Task: estimate the r2SCAN+rVV10 result for a short-circuited metal-ferroelectric-metal capacitor of P4mm BaTiO3(001) with RuO2-terminated SrRuO3(001) as the metal (17 cation planes thick, ending in BaO, cubic perovskite SrRuO3 strained to fit the film, abrupt single-domain model, with Pb in place of all the outermost cations at its top interface, polarized away from the top interface, planes counted from the interface that the polarization points away from) (remark: not checked against measurements).
Answer: polar cation–anion offset (out of plane, cation plane no. 13) 0.08 Å, polar cation–anion offset (out of plane, cation plane no. 14) 0.10 Å, polar cation–anion offset (out of plane, cation plane no. 15) 0.08 Å, polar cation–anion offset (out of plane, cation plane no. 16) 0.09 Å and polar cation–anion offset (out of plane, cation plane no. 17) 0.11 Å

Task: estimate the HISS result for a C dangling bond (backed by three Si) near the interface of SiO2 on 4H-SiC(1-100) (0.2 Å into the 4H-SiC from interface 1, total charge 0, reaction: C• + H2 → C-H + H) (remark: one path at one site in one model; the same calculation in HSE06 missed its lab check).
Answer: ΔE_IS vs. DB⁰ + H2(g) 0.02 eV, apparent activation energy relative to the separated neutral dangling bond and gas-phase H2 0.60 eV, formation energy of the final state from the neutral dangling bond and gas-phase H2 0.01 eV and reaction energy for infinitely separated reactants and products 0.00 eV

Task: estimate the B2GP-PLYP-D3(BJ)//ωB97X-D3(BJ) result for electron-impact ion-pair formation from gas-phase VF4 giving VF3⁺ and F⁻ (remark: not checked against measurements; a structure keeps a stray imaginary mode).
Answer: reaction threshold energy from thermochemistry at 0 K 11.31 eV

Q: What does DFT-r2SCAN give for WSi2 (I4/mmm) (C11b-type structure, compressive loading in the [001] direction, uniaxial stress state)?
A: The transverse strain perpendicular to the loading direction and to [100] at 0.8% compressive strain is 0.1 %, the transverse strain perpendicular to the loading direction and to [100] at 2% compressive strain is 0.3 %, the transverse strain perpendicular to the loading direction and to [100] at 4% compressive strain is 0.7 %, the transverse strain perpendicular to the loading direction and to [100] at 6% compressive strain is 1.1 %, the transverse strain perpendicular to the loading direction and to [100] at 8% compressive strain is 1.5 % and the transverse strain perpendicular to the loading direction and to [100] at 10% compressive strain is 2.0 %.

Task: estimate the B2GP-PLYP-D3(BJ)//ωB97X-D3(BJ) result for the gas-phase dissociative ionization e⁻ + SiCl(OMe)2 → SiCl(OMe)⁺ + OCH3 + 2 e⁻ (remark: not checked against measurements).
Answer: reaction threshold energy from thermochemistry at 0 K 11.92 eV

Q: What does HSE06 on r2SCAN geometries give for 30° Shockley partial dislocation with an Cl interstitial in Ge (Fd-3m) (Burgers vector 1/6⟨112⟩, line along ⟨110⟩, glide plane (111), core structure: glide set, with its core atoms paired along the line, one defect per 16.1 Å of line) (remark: not checked against measurements; an electronic state is unsure)?
A: The most stable charge state at the dislocation core with the Fermi level at mid-gap is -1 e and the ground-state charge of the defect in bulk material away from the dislocation, E_F at the middle of the band gap is 1 e.

Q: What does DFT-PBEsol give for a single W adatom on Rh(1 ML, pseudomorphic)/Ru(0001) (remark: not checked against measurements; the added element's arrangement is assumed)?
A: The lowest-barrier direction's hop activation energy is 0.570 eV.

Q: What does HSE06 ΔSCF on r2SCAN geometries give for a Ga atom (neighbours O at 1.81, 1.85, 1.89 and 1.90 Å; nearest metal In at 3.29 Å) in In-Ga-Zn oxide (amorphous, 3:1:2 metal atomic ratio) (pristine structure from quench run 5) (remark: not checked against measurements; a learned potential made the glass)?
A: The Ga 2p core-level binding energy shift relative to the Ga average in the defect-free film is -0.02 eV.